DFT results

With r²SCAN, we obtain for the (110) surface of H4NBr phase IV (film 5.6 angstroms in thickness) a distance between the film's outermost nuclei of 4.181 Å and a shortest distance between two atoms of 1.018 Å.

Calculations on an iron atom occupying a cobalt lattice site in TiCoSb (R3m) (with 12.5% iron and -2% equibiaxial strain parallel to (111) in the ordered crystal's frame) with PBEsol yield a calculated widest gap near the Fermi level of 0.969 eV and a calculated gap between filled and empty levels of 0.000 eV.

With LDA, we obtain for In3Ga2P3As2 (Imm2) a lowest optical phonon at the zone centre (negative if imaginary) of 49.53 cm⁻¹.

With PBE+SOC, we obtain for the (110) surface of B1 InP (film 7.8 angstroms in thickness) a density of states within about 0.2 eV of the Fermi level of 0.350 states/eV per atom.

Calculations on a neutral Ni vacancy in NiWO4 (P2/c) (24-atom cell) with r2SCAN+rVV10 (remark: not the ground state) yield a net spin moment of the cell of 4 μB and a largest spin moment on one atom of 1.432 μB.

With WC, we obtain for an indium atom occupying an aluminum lattice site in W3AlC2 (P63/mmc) (25% In doping) a density of states within about 0.4 eV of the Fermi level of 0.602 states/eV per atom.

With PBE, we obtain for the (010) surface of NbW (Cmmm) (film 11.2 angstroms in thickness) a work function of 4.61 eV.

Calculations on a freestanding sheet of HfTeS with revPBE (remark: doubtful: it includes the strain energy of another functional's geometry) yield an energy of mixing from HfS2 and HfTe2 as such sheets of 20.61 meV/atom.

Calculations on the (100) surface of Pt4Pd (C2/m) (film 8.0 angstroms in thickness) with PW91 yield a calculated band gap of 0.00 eV.

Calculations on Si6GeC5 (P31m) with PBE yield a lattice constant a of 5.598 Å and a lattice constant c of 5.316 Å.

Calculations on the (111) surface of Te (Pm-3m) (film 10.9 angstroms in thickness) with LDA yield a surface energy of 0.44 J/m².

Calculations on a neutral scandium-site vacancy in ordered Sc0.5In0.5N (R-3m) (calculated in a cell of 28 atoms) with PBEsol (remark: doubtful) yield a net spin moment of the cell of 0.303 μB and a largest spin moment on one atom of 0.021 μB.